First-principles data

Formula & Case & Theory & Remark & Domain-wall propagation barrier in the absence of the defect, at equal wall area [eV] \\
\hline
AlN (wurtzite, V_Al + O_N pair at the 180° DW, wall plane (10-10)) & IDB* zigzag wall, q = -2, defect sites (0.333, 0.667, 0) and (0.333, 0.667, -0.5) in the paraelectric reference cell, 93 Å² of wall per defect, wall kept planar as it moves & r²SCAN+rVV10 & not checked against measurements & 3.109 \\
wurtzite AlN with Sc on an Al site and O on an N site, paired, at the 180° domain wall on (10-10) & IDB* zigzag wall, q = +1, defect sites (0.333, 0.667, 0) and (0.333, 0.667, 0.5) in the paraelectric reference cell, 93 Å² of wall per defect, wall kept planar as it moves & r²SCAN+rVV10 & not checked against measurements & 3.109 \\
a proton bound to O at the 180° domain wall on (100) in polar orthorhombic (Pca21) Hf0.5Zr0.5O2 & with the tetragonal pattern reversed and the polar layers in register, cations ordered in planes that alternate along c, charge +1, defect at (0.25, 0.25, 0.25) of the non-polar parent's cell, 4-fold O site, one defect per 51 Å² of wall, wall moving with oxygen crossing the cation plane & r²SCAN+rVV10 & not checked against measurements & 0.112 \\
Y_Hf–V_O pair at the 180° (010) DW in polar o-phase Hf0.5Zr0.5O2 (Pca2_1) & wall propagation by O passage through the cation plane, tetragonal mode flipped with zero polar-layer shift (local Pbca stacking), (001)-layered cations, total defect charge +1, sites (0, 0, 0) and (0.25, -0.25, -0.25) of the nonpolar prototype cell, 3-fold O site, areal pair density 1/(53 Å²) & r²SCAN on r²SCAN+rVV10 geometries & not checked against measurements & 0.774 \\
substitutional K on the Pb site at the 180° domain wall lying in the (100) plane of tetragonal PbTiO3 & film lattice parameters a and b pinned to SrTiO3, defect charge -1, on site (0, 0, 0) of the non-polar prototype cell, one defect in every 65 Å² of wall plane, wall held planar throughout its motion & r²SCAN+rVV10 & not checked against measurements & 0.317 \\
Bi in place of Hf at the 180° domain wall on (010) in polar orthorhombic (Pca21) Hf0.5Zr0.5O2 & with the tetragonal pattern reversed and the polar layers in register, which is locally Pbca, cations ordered in planes that alternate along c, charge -1, defect at (0, 0, 0) of the non-polar parent's cell, one defect per 53 Å² of wall, wall moving with oxygen crossing the cation plane & HSE06 on r²SCAN+rVV10 geometries & not checked against measurements & 0.849 \\
Hi⁺ bonded to O at the 180° domain boundary on the (010) plane in polar Pca2₁ ZrO2 & tetragonal order reversed and polar layers in registry across the DW (local Pbca structure), defect charge +1, site (0.25, 0.25, 0.25) of the nonpolar reference cell, O site coordination 4, 1 defect/54 Å² of DW, DW propagation by O displacement across the cation plane & r²SCAN+rVV10 & not checked against measurements & 0.656 \\
La in place of Hf at the 180° domain wall on (110) in polar orthorhombic (Pca21) Hf0.5Zr0.5O2 & with the tetragonal pattern reversed and the polar layers in register, cations ordered in planes that alternate along c, charge -1, defect at (0, 0, 0) of the non-polar parent's cell, one defect per 74 Å² of wall, wall moving with oxygen crossing the cation plane & r²SCAN on r²SCAN+rVV10 geometries & not checked against measurements; depends on the cell's width & 0.262 \\
Al-for-Hf substitution at a (011)-plane 90° domain wall with head-to-tail polarization in the Pca2_1 phase of HfO2 & domains related by the b/c axis swap (a,c,b), defect charge -1, position (0.5, 0.5, 0) in the non-polar parent unit cell, 74 Å² of wall per defect, wall motion without O leaving its cation tetrahedron & r²SCAN on r²SCAN+rVV10 geometries & not checked against measurements & 0.064 \\
C in place of N at the 180° domain wall on (10-10) in wurtzite AlN & the zigzag inversion boundary IDB*, charge -1, one defect per 93 Å² of wall, wall moving held flat & r²SCAN+rVV10 & not checked against measurements & 3.109 \\
Si dopant on the Al sublattice at the (21-30)-plane 180° domain wall in wurtzite AlN & charge state +1, one defect per 81 Å² of an IDB* kinked every 2½ cells, wall step displacing the kinks, -2% biaxial strain perpendicular to the polarization & PBEsol on r²SCAN+rVV10 geometries & not checked against measurements & 1.161 \\
Sr dopant on the Al sublattice at the (10-10)-plane 180° domain wall in wurtzite AlN & zigzag inversion domain boundary (IDB*), charge state q = -1, one defect per 93 Å² of wall, planar wall motion & LDA on r²SCAN+rVV10 geometries & not checked against measurements & 2.976 \\
(Mg_Al, V_N) defect pair at the 180° domain wall parallel to (10-10) in hexagonal wurtzite AlN & IDB* zigzag wall, q = +2, defect sites (0.333, 0.667, 0) and (-0.333, 0.333, 0) in the paraelectric reference cell, 93 Å² of wall per defect, wall kept planar as it moves & HSE06 on r²SCAN+rVV10 geometries & not checked against measurements & 3.071 \\
La_Hf–V_O pair at the 180° (010) DW in polar o-phase HfO2 (Pca2_1) & Pbca-like wall with tetragonal mode reversed and polar layers in registry, q = +1, defect pair at (0, 0, 0) and (0.25, -0.25, 0.25) in the nonpolar parent cell, 3-fold coordinated O site, one pair per 53 Å² of wall, wall motion with O passing through the cation plane & r²SCAN on r²SCAN+rVV10 geometries & not checked against measurements & 0.856 \\
Zn in place of Al at the 180° domain wall on (10-10) in wurtzite AlN & the zigzag inversion boundary IDB*, charge -1, one defect per 93 Å² of wall, wall moving held flat & PBEsol on r²SCAN+rVV10 geometries & not checked against measurements & 2.868 \\
N in place of O at the 180° domain wall on (010) in polar orthorhombic (Pca21) HfO2 & with the tetragonal pattern reversed and the polar layers in register, which is locally Pbca, charge -1, defect at (0.25, 0.75, 0.25) of the non-polar parent's cell, 3-fold O site, one defect per 53 Å² of wall, wall moving with oxygen crossing the cation plane & r²SCAN on r²SCAN+rVV10 geometries & not checked against measurements & 0.856 \\